DFT results

rVV10 run on WRe3O12 [No. 25], -0.8% uniaxial strain along [100] finished: elastic strain energy = 0.556 meV per atom, stress along the uniaxial loading direction (positive for tension) = -1.849 GPa
PET-OMat-S (machine-learned potential) run on HfTi4N5 [No. 87], -3% biaxial strain in the (100) plane finished: elastic strain energy = 34.58 meV per atom, mean in-plane stress σ_∥ (positive = tensile) = -19.52 GPa
optB88-vdW run on AgInAsCl [No. 24], +2% biaxial strain in the (001) plane finished: elastic strain energy = 2.391 meV per atom, mean in-plane stress σ_∥ (positive = tensile) = 0.682 GPa
DFT (PBE) run on 3C-SiC, -2% biaxial strain in the (001) plane finished: elastic strain energy = 11.65 meV per atom, mean in-plane stress σ_∥ (positive = tensile) = -9.131 GPa
MACE-MPA-0 (machine-learned potential) run on Ti2Si3C5 [No. 160], +1.5% biaxial strain in the (0001) plane finished: elastic strain energy = 6.397 meV per atom, mean in-plane stress σ_∥ (positive = tensile) = 5.693 GPa
DFT (PBE) run on Mg2STe [No. 156], +2% biaxial strain in the (11-20) plane finished: elastic strain energy = 4.503 meV per atom, mean in-plane stress σ_∥ (positive = tensile) = 1.249 GPa
PBE+D3(BJ) run on NbMoS4 [No. 164], +0.8% biaxial strain in the (0001) plane finished: elastic strain energy = 1.636 meV per atom, mean in-plane stress σ_∥ (positive = tensile) = 2.029 GPa
DFT-LDA run on HfCl4 [No. 13], +2% uniaxial strain along [100] finished: elastic strain energy = 0.763 meV per atom, stress along the uniaxial loading direction (positive for tension) = 0.490 GPa
SevenNet-l3i5 (machine-learned potential) run on InScZnO4 [No. 160], -1% uniaxial strain along [11-20] finished: elastic strain energy = 0.549 meV per atom, stress along the uniaxial loading direction (positive for tension) = -1.345 GPa
EAM (force field) run on Fe5Co6Pt [No. 47], +3.6% shear strain between [100] and [001] finished: elastic strain energy = 6.017 meV per atom, σ_shear = 4.707 GPa
BLYP run on TiNiGe [No. 62], +1.2% biaxial strain in the (010) plane finished: elastic strain energy = 2.909 meV per atom, mean in-plane stress σ_∥ (positive = tensile) = 2.640 GPa
PET-OMAD-S (machine-learned potential) run on NbW3O8 [No. 65], +1.5% uniaxial strain along [001] (remark: doubtful: the cells may differ in a second way, such as a distortion that only some of them made, so their differences needn't come from the stated change) finished: elastic strain energy = 23.24 meV per atom, stress along the uniaxial loading direction (positive for tension) = 5.446 GPa
PET-MAD-S 1.6 (machine-learned potential) run on Cd2ZnTe3 [Imm2], -3% biaxial strain in the (010) plane finished: elastic strain energy = 13.05 meV per atom, mean in-plane stress σ_∥ (positive = tensile) = -2.097 GPa
EAM (force field) run on CoFe [Imma], -0.8% biaxial strain in the (001) plane finished: elastic strain energy = 1.679 meV per atom, mean in-plane stress σ_∥ (positive = tensile) = -3.019 GPa
MACE-MPA-0 (machine-learned potential) run on MnNbAs2 [No. 164], -1% biaxial strain in the (0001) plane finished: elastic strain energy = 0.767 meV per atom, mean in-plane stress σ_∥ (positive = tensile) = -0.750 GPa
PBEsol+D3(BJ) run on Ga2TeSe [No. 187], +0.8% uniaxial strain along [1-100] finished: elastic strain energy = 0.360 meV per atom, stress along the uniaxial loading direction (positive for tension) = 0.622 GPa
DFT (PBE) run on TaTi3Si2Ge2 [Pmmm], -4.5% biaxial strain in the (100) plane, other dimensions held finished: elastic strain energy = 67.69 meV per atom, mean in-plane stress σ_∥ (positive = tensile) = -16.26 GPa
PET-MAD-S 1.6 (machine-learned potential) run on Hf4ZrCN4 [No. 160], +2% biaxial strain in the (0001) plane finished: elastic strain energy = 11.48 meV per atom, mean in-plane stress σ_∥ (positive = tensile) = 7.648 GPa
PBE+D3(BJ) run on VOF3 [Pnc2], +1.5% biaxial strain in the (100) plane finished: elastic strain energy = -0.402 meV per atom, mean in-plane stress σ_∥ (positive = tensile) = 0.334 GPa
PET-MAD-S 1.6 (machine-learned potential) run on In2Ga3AlSb6 [No. 25], +2.4% biaxial strain in the (100) plane finished: elastic strain energy = 10.23 meV per atom, mean in-plane stress σ_∥ (positive = tensile) = 2.156 GPa
PW91 run on beta-CuCl, +0.5% biaxial strain in the (0001) plane finished: elastic strain energy = 0.177 meV per atom, mean in-plane stress σ_∥ (positive = tensile) = 0.282 GPa
CHGNet 0.3.0 (machine-learned potential) run on Co2Si-type Ni2Ge, -0.75% biaxial strain in the (010) plane finished: elastic strain energy = 0.401 meV per atom, mean in-plane stress σ_∥ (positive = tensile) = -0.682 GPa
MACE-MPA-0 (machine-learned potential) run on La2Co3 [No. 64], +1% biaxial strain in the (001) plane finished: elastic strain energy = 0.779 meV per atom, mean in-plane stress σ_∥ (positive = tensile) = 0.647 GPa
MACE-MPA-0 (machine-learned potential) run on rocksalt AgCl [No. 225], +0.8% biaxial strain in the (111) plane finished: elastic strain energy = 0.270 meV per atom, mean in-plane stress σ_∥ (positive = tensile) = 0.245 GPa
rev-vdW-DF2 run on CsSnBrI2 perovskite [No. 123], -1.5% biaxial strain in the (001) plane (remark: doubtful) finished: elastic strain energy = 3.077 meV per atom
DFT (PBE) run on K2Na3Ag3Se4 [No. 8], -2% biaxial strain in the (001) plane finished: elastic strain energy = 3.594 meV per atom, mean in-plane stress σ_∥ (positive = tensile) = -0.963 GPa
SevenNet-0 (machine-learned potential) run on CoAg [P-6m2], -3.6% uniaxial strain along [11-20] finished: elastic strain energy = 11.15 meV per atom, stress along the uniaxial loading direction (positive for tension) = -7.525 GPa
optB88-vdW run on NbO2, ultrathin sheet, -0.5% biaxial strain in its plane finished: elastic strain energy = 1.692 meV per atom, average in-plane stress σ_2D (+ tensile, − compressive) = -1.430 N/m
MACE-MPA-0 (machine-learned potential) run on HfSSe, ultrathin sheet, +0.8% biaxial strain in its plane finished: elastic strain energy = 1.277 meV per atom, average in-plane stress σ_2D (+ tensile, − compressive) = 0.625 N/m
PBE+D3(BJ) run on 2H-WSe2 [No. 194], +3% biaxial strain in the (0001) plane, other dimensions held finished: elastic strain energy = 24.57 meV per atom, mean in-plane stress σ_∥ (positive = tensile) = 6.299 GPa
rigid-ion Morse (force field) run on anatase (TiO2), -1.5% biaxial strain in the (001) plane finished: elastic strain energy = 5.064 meV per atom, mean in-plane stress σ_∥ (positive = tensile) = -4.747 GPa
MACE-MPA-0 (machine-learned potential) run on RuAl2 [No. 139], -1.5% uniaxial strain along [100] finished: elastic strain energy = 2.085 meV per atom, stress along the uniaxial loading direction (positive for tension) = -3.311 GPa